1. H hopping along O-Si⁴⁺-O at a thick rough Si(001)/SiO2 interface, model A (around 45: Si-O-Si 156° and 132°) at -1.5% strain: PET-MAD (a learned potential) E_f (relative to the atom in c-Si) -0.236 eV, migration energy 1.12 eV
2. Si⁰–Si³⁺–O pathway for silicon migration in model A of the Si(110)–SiO2 interface (case 8: r_Si–Si = 2.34 Å, θ_Si–O–Si = 134°): r2SCAN (CP2K, relaxed) E_f (relative to the atom in c-Si) 3.92 eV, energy change ΔE of the diffusion jump -0.628 eV
3. B_Si at the a-Ti0.50(Si,Ge)0.50/Si0.5Ge0.5 contact (sample 18, plane 1, site 1, neighbors: 1 Ti, 1 Ge, 3 Si): r2SCAN meta-GGA change in volume relative to the undoped structure -8.22 Å³, residual ΔE after dopant removal 0.0011 eV, magnitude of the residual volume change after removing the dopant 0.28 Å³
4. O migration along the Si⁰–Si²⁺–SiH2 path (SiH2 substituting for O) at the Si(111)/SiO2 interface (model A, entry 70, Si–Si bond length 2.31 Å, Si–O–Si bond angle 148°): PET-MAD (a learned potential) energy change ΔE of the diffusion jump -0.761 eV, migration energy 0.715 eV
5. In-on-Si defect in atomic layer 2 (site 1, next to 4 Si atoms) of the Si/amorphous Ti0.33Si0.67 junction, sample 4: a tunnelling model on r2SCAN (VASP, relaxed, spin orbit: False) common logarithm of the specific contact resistance ρc in Ω·cm² -9.20
6. a Σ5(210) grain boundary in Cu with O in hole 1 and O in hole 2, in a 2-fold cell: r2SCAN (VASP, on a learned potential's structure, mesh ang: 24) E_seg per defect -1.14 eV, grain boundary excess energy -0.253 J/m2
7. arsenic replacing silicon at site 1 (surrounded by 3 Ge and 1 Si) in atomic layer 3 of sample 7 of an amorphous Ti0.50(Si,Ge)0.50 contact on Si0.5Ge0.5: r2SCAN (VASP, relaxed, force limit: 0.01) segregation energy with respect to a bulk site -0.566 eV, electron Schottky barrier shift ΔφBn -0.868 eV, change in volume relative to the undoped structure 3.25 Å³
8. oxygen on Ir(111), after 10 L of O2 at 450 K: r2SCAN (VASP) chemisorption energy of the last oxygen atoms added -1.68 eV, average E_ads of O -1.67 eV
9. a Σ3(112) grain boundary in Ir with B in hole 1: PET-MAD (a learned potential) E_seg per defect -1.30 eV, excess volume per unit area 0.394 Å
10. O/Pt(1 ML)/Au(111): HSE06 (our DFT code) O adatom adsorption energy (1/4 ML) -1.56 eV, work-function change Δφ at 1/4 monolayer 0.00 eV
11. P impurity occupying Si site 3 in layer 5 of an amorphous Ti0.50(Si,Ge)0.50 contact to Si0.5Ge0.5 (1 Ge and 3 Si neighbors, wide sample 3): HSE06 with spin–orbit coupling segregation energy with respect to a bulk site -0.823 eV, electron Schottky barrier shift ΔφBn -0.457 eV
12. substitutional S on Si site 15, coordinated by 6 Ti and 2 Si, on the film side of the interface between Si and amorphous Ti0.50Si0.50 (wide sample 8): r2SCAN (VASP, relaxed, force limit: 0.01) segregation energy with respect to a bulk site -1.84 eV, electron Schottky barrier shift ΔφBn 0.0167 eV, change in volume relative to the undoped structure 3.96 Å³